Calculated properties

monoclinic zirconia, interstitial F next to a La-on-Zr substitution, charge state -2 by r²SCAN (remark: such values missed their lab check, which had only other elements) → initial-state Zr 3d binding-energy shift from the perfect crystal (one atom 2.8 Å from the defect's centre) -0.32 eV, initial-state Zr 3d binding-energy shift from the perfect crystal (one atom 3.2 Å from the defect's centre) -0.14 eV